* C26H26F2O2Ti in C2: r²SCAN+rVV10 shifted to the HSE06 gap static index of refraction (electronic only) 1.77, electronic contribution to the dielectric constant 3.12, RI at 589 nm 1.81, long-wavelength birefringence 0.134, birefringence (λ = 589 nm) 0.152, constringence 26
* ordered InI₀.₂Cl₀.₈ in No. 12: r²SCAN+rVV10 shifted to the HSE06 gap static index of refraction (electronic only) 2.66, electronic contribution to the dielectric constant 7.10, RI at 589 nm 3.16, long-wavelength birefringence 0.120, birefringence (λ = 589 nm) 0.373, threshold energy for direct absorption of 1 per micrometer 1.40 eV
* C23H34O3 in P1: r²SCAN+rVV10 shifted to the HSE06 gap static index of refraction (electronic only) 1.66, electronic contribution to the dielectric constant 2.74, RI at 589 nm 1.68, long-wavelength birefringence 0.106, birefringence (λ = 589 nm) 0.119, constringence 44
* Mg₂S₄Zr in No. 91: r²SCAN shifted to the HSE06 gap static index of refraction (electronic only) 2.41, electronic contribution to the dielectric constant 5.79, RI at 589 nm 2.59, long-wavelength birefringence 0.005, birefringence (λ = 589 nm) 0.006, threshold energy for direct absorption of 1 per micrometer 2.89 eV